Crystal	System	Method	Remark	Result
hydroxylated monoclinic HfO2(001), with 7.6 bridging OH per nm²	Hf atom (in C4H12HfN2; bonded to 2 N, and to 3 O of the surface) of the adsorbed product of the step O-H* + O-Hf(NMe2)3* → (O)2Hf(NMe2)2* + HNMe2 (earlier: Hf(NMe2)4 binds at O-H and loses NMe2 as HNMe2), coverage 0.95 per nm²	HSE06 ΔSCF on r2SCAN+rVV10 geometries	its lab check passed, but had no case like this; its calibration, in a metal, may not carry over; the product may have lower forms; less sure for a transition metal in a compound	Hf 4f7/2 BE (vs. E_vac of the adsorbate-free surface, one-point calibration to experiment) 20.88 eV
sinoite (disilicon dinitride oxide)	aluminum-aluminum pair (Al_Si–Al_Si), charge +1, spin 3/2, about C1 symmetry, nucleus: Si with 1 O at 1.61 Å and 3 N at 1.71 to 1.74 Å, 1.74 Å from the atom with the most spin, mean of 2 alike	r2SCAN on HSE06 geometries	-	N↑ − N↓ in the atom's Voronoi cell -0.005 electrons